Computed values

| Compound | Space group | System | Functional | Result |
|---|---|---|---|---|
| α-alumina | R-3c | Mg-Mg pair (Mg$_{Al}$–Mg$_{Al}$), charge 0, spin 1, about Ci symmetry, nucleus: Al with 6 O at 1.83 to 2.01 Å, 1.84 Å from the atom with the most spin, mean of 2 alike | HSE | quadrupole coupling eQVzz/h of ²⁷Al 2.89 MHz; field-gradient asymmetry η 0.72; net spin on the atom (in its Voronoi cell) -0.008 electrons; net s spin on the atom (in its PAW sphere) -0.003 electrons; net p spin on the atom (in its PAW sphere) -0.005 electrons; net d spin on the atom (in its PAW sphere) -0.002 electrons |
| aluminum nitride | - | vacancy-Sc pair (V$_{N}$–Sc$_{Al}$), charge -1, spin 1, about Cs symmetry, nucleus: Al with 4 N at 1.86 to 1.93 Å, 3.05 Å from the atom with the most spin | r2SCAN on HSE06 geometries | quadrupole coupling eQVzz/h of ²⁷Al 3.48 MHz; net spin on the atom (in its Voronoi cell) 0.048 electrons |